Computed values

Calculations on marcasite-type ruthenium diantimonide (space group Pnnm) with r2SCAN yield a one-dimensional rms displacement of Ru atoms at 298 K of 0.058 angstrom and a one-dimensional rms displacement of Sb atoms at 298 K of 0.065 angstrom.
Calculations on thallium bismuth telluride (space group R-3m) with r²SCAN+rVV10 yield a one-dimensional rms displacement of Tl atoms at 298 K of 0.152 angstrom, a one-dimensional rms displacement of Bi atoms at 298 K of 0.120 angstrom and a one-dimensional rms displacement of Te atoms at 298 K of 0.106 angstrom.
With r2SCAN, we obtain for Ba2Cu2CoO2S2 (space group I4/mmm) a one-dimensional rms displacement of Ba atoms at 298 K of 0.084 angstrom, a one-dimensional rms displacement of Cu atoms at 298 K of 0.138 angstrom, a one-dimensional rms displacement of Co atoms at 298 K of 0.079 angstrom, a one-dimensional rms displacement of O atoms at 298 K of 0.098 angstrom and a one-dimensional rms displacement of S atoms at 298 K of 0.095 angstrom.
Calculations on In6IrO12 (space group R-3) with r2SCAN yield a one-dimensional rms displacement of In atoms at 298 K of 0.072 angstrom, a one-dimensional rms displacement of Ir atoms at 298 K of 0.055 angstrom and a one-dimensional rms displacement of O atoms at 298 K of 0.085 angstrom.
Calculations on CsLiSeO4 (space group P31c) with r2SCAN yield a one-dimensional rms displacement of Cs atoms at 298 K of 0.142 angstrom, a one-dimensional rms displacement of Li atoms at 298 K of 0.136 angstrom, a one-dimensional rms displacement of Se atoms at 298 K of 0.108 angstrom and a one-dimensional rms displacement of O atoms at 298 K of 0.161 angstrom.
With r²SCAN+rVV10, we obtain for ScSbTe3 (space group Pnma) a one-dimensional rms displacement of Sc atoms at 298 K of 0.116 angstrom, a one-dimensional rms displacement of Sb atoms at 298 K of 0.151 angstrom and a one-dimensional rms displacement of Te atoms at 298 K of 0.122 angstrom.
Calculations on the Ti-In compound Ti2In5 (space group P4/mbm) with r2SCAN yield a one-dimensional rms displacement of Ti atoms at 298 K of 0.079 angstrom and a one-dimensional rms displacement of In atoms at 298 K of 0.090 angstrom.
Calculations on the lanthanum yttrium scandium sulfide La2YScS6 (space group P2_1/c) with r2SCAN yield a one-dimensional rms displacement of La atoms at 298 K of 0.103 angstrom, a one-dimensional rms displacement of Y atoms at 298 K of 0.088 angstrom, a one-dimensional rms displacement of Sc atoms at 298 K of 0.089 angstrom and a one-dimensional rms displacement of S atoms at 298 K of 0.103 angstrom.
With r2SCAN, we obtain for the barium gallium fluoride BaGaF5 (space group P2_12_12_1) a one-dimensional rms displacement of Ba atoms at 298 K of 0.098 angstrom, a one-dimensional rms displacement of Ga atoms at 298 K of 0.086 angstrom and a one-dimensional rms displacement of F atoms at 298 K of 0.119 angstrom.
With r2SCAN, we obtain for the cesium palladium fluoride Cs2PdF6 (space group Fm-3m) a one-dimensional rms displacement of Cs atoms at 298 K of 0.156 angstrom, a one-dimensional rms displacement of Pd atoms at 298 K of 0.134 angstrom and a one-dimensional rms displacement of F atoms at 298 K of 0.171 angstrom.
With r2SCAN, we obtain for the ruthenium iridium oxide Ru7IrO16 (space group Immm) a one-dimensional rms displacement of Ru atoms at 298 K of 0.048 angstrom, a one-dimensional rms displacement of Ir atoms at 298 K of 0.045 angstrom and a one-dimensional rms displacement of O atoms at 298 K of 0.065 angstrom.
With r2SCAN, we obtain for the barium silver scandium sulfide BaAgScS3 (space group P2_1/m) a one-dimensional rms displacement of Ag atoms at 298 K of 0.140 angstrom, a one-dimensional rms displacement of Ba atoms at 298 K of 0.107 angstrom, a one-dimensional rms displacement of Sc atoms at 298 K of 0.093 angstrom and a one-dimensional rms displacement of S atoms at 298 K of 0.099 angstrom.
With r2SCAN, we obtain for zircon-type NbBO4 a one-dimensional rms displacement of Nb atoms at 298 K of 0.045 angstrom, a one-dimensional rms displacement of B atoms at 298 K of 0.057 angstrom and a one-dimensional rms displacement of O atoms at 298 K of 0.063 angstrom.
Calculations on V-phase Nb4Ni4Si7 with r2SCAN yield a one-dimensional rms displacement of Nb atoms at 298 K of 0.056 angstrom, a one-dimensional rms displacement of Ni atoms at 298 K of 0.065 angstrom and a one-dimensional rms displacement of Si atoms at 298 K of 0.066 angstrom.
With r2SCAN, we obtain for trirutile-type Al2TeO6 a one-dimensional rms displacement of Al atoms at 298 K of 0.055 angstrom, a one-dimensional rms displacement of Te atoms at 298 K of 0.043 angstrom and a one-dimensional rms displacement of O atoms at 298 K of 0.062 angstrom.
With r2SCAN, we obtain for zirconium molybdate phosphate (space group Pbcn) a one-dimensional rms displacement of Zr atoms at 298 K of 0.075 angstrom, a one-dimensional rms displacement of Mo atoms at 298 K of 0.084 angstrom, a one-dimensional rms displacement of P atoms at 298 K of 0.079 angstrom and a one-dimensional rms displacement of O atoms at 298 K of 0.129 angstrom.